Calculated properties

- monoclinic SnGe6Si3 [#8], +2.4% uniaxial strain along [100]: GFN1-xTB (tight binding) calculated electronic band gap 0.00 eV